HSE06@PBE gives a sheet of Ge3Si3P4As2 (Cm) (1 layer) (remark: doubtful) an EA of 3.58 eV.
r²SCAN gives a (001)-oriented surface of GeSiO4 (C2) (slab thickness = 6.3 Å) an EA of 4.78 eV.
r2SCAN+D4 predicts that a two-dimensional crystal of Sb2SeTe2 (R3m) (thickness of 3 layers) (remark: doubtful) has an EA of 5.18 eV.
PBE0@PBE gives a sheet of β-MgCl2 (P-3m1) (2 layers) an EA of 1.53 eV.
rSCAN gives a (100)-oriented surface of RuSeTe (Pmn21) (slab thickness = 9.9 Å) an EA of 4.93 eV.
PBE+D3(BJ) gives a two-dimensional crystal of Bi3SbTe6 (Cm) (thickness of 3 layers) (remark: doubtful) an EA of 4.47 eV.
GGA-PBEsol gives a (110)-oriented surface of AlGaScN3 (I4mm) (slab thickness = 6.5 Å) an EA of 2.70 eV.
r²SCAN predicts that the (110) surface of CaC2-I (I4/mmm) (16.2 Å film) has an EA of 3.41 eV.
WC predicts that the (11-20) surface of Li3AgPCl (R3m) (3.5 Å film) has an EA of 2.04 eV.
PBE+D3(BJ) gives a two-dimensional crystal of beta-gallium(II) sulfide (thickness of 3 layers) an EA of 3.91 eV.
rev-vdW-DF2 predicts that a sheet of ZrSn2S6 (C2/m) (2 layers) has an EA of 5.99 eV.
HSE06@PBE gives the (010) surface of Cd2HgS2Se (Cm) (4.1 Å film) an EA of 3.76 eV.